First-principles data

LDA predicts that Al₃Ag₂Y₂ in C2/m (remark: doubtful: it includes the strain energy of another functional's geometry) has a formation energy of -0.44 eV per atom.
HSE06 predicts that MnPd2PtNi4 in P4/mmm (remark: doubtful: it includes the strain energy of another functional's geometry) has a formation energy of -0.25 eV per atom.
r2SCAN gives CsNaTlBi in R3m a formation energy of -0.39 eV per atom.
r²SCAN-L predicts that Ru₂Ni₂Ti₂ZrHf in P-4m2 (remark: doubtful: it includes the strain energy of another functional's geometry) has a formation energy of -0.48 eV per atom.
HSE06+D3(BJ) gives ReTiS₃Se in R3m a formation energy of -0.90 eV per atom.
HSE06 predicts that Ti₂ScCaBa₂O₉ in P-3m1 has a formation energy of -3.07 eV per atom.
SevenNet-0 (machine-learned potential) gives PdCo₂Fe₉ in P4/mmm a formation energy of -0.09 eV per atom.
RPA@r²SCAN gives Au3Al in Immm a formation energy of -0.23 eV per atom.
MACE-MPA-0 (machine-learned potential) predicts that ordered Ga₁.₅Al₀.₅O₃ in Cmc2₁ has a formation energy of -2.21 eV per atom.
SOGGA predicts that SnPb₂S₃ in Pmmn has a formation energy of -0.50 eV per atom.
r²SCAN+rVV10 predicts that GeSnSSe in Pmm2 has a formation energy of -0.34 eV per atom.
HSE06 gives ordered Sn₁.₅Si₁.₅N₄ in C2 (remark: doubtful: two programs disagree under PBEsol) a formation energy of -0.36 eV per atom.